Computed values

## Ba2HgFeS4 (No. 123)
r2SCAN meta-GGA results
total magnetic moment per atom: 0.41 μB per atom

## BaNbMnSb2 (No. 119), on the lattice of BaNbMnAs2
DFT (PBE) results
total magnetic moment per atom: 0.40 μB per atom

## Cu2NiSe3 (No. 187), at 6 GPa
HSE06 hybrid DFT results
remark: doubtful: the run may have ended in a false, metastable or unconverged electronic or spin state
total magnetic moment per atom: 0.25 μB per atom

## Ta3Co2Ga6 (Pmmn)
DFT (PBE) results
total magnetic moment per atom: 0.00 μB per atom

## L10 NiPt (P4/mmm), spins alternating (110) planes
r2SCAN meta-GGA results
total magnetic moment per atom: 0.00 μB per atom
experiment: NiPt (disordered, Fm-3m): saturation moment per atom 0.25 μB (disordered, vibrating sample magnetometer)

## NiVAsO6 (Cc)
r²SCAN+rVV10 results
total magnetic moment per atom: 0.22 μB per atom

## TiV (No. 141), on the lattice of TiNb
DFT (PBEsol) results
remark: doubtful
total magnetic moment per atom: 0.27 μB per atom

## ScBi2FeO6 (No. 146), +1% biaxial strain in the (0001) plane
DFT (PBEsol) results
total magnetic moment per atom: 0.50 μB per atom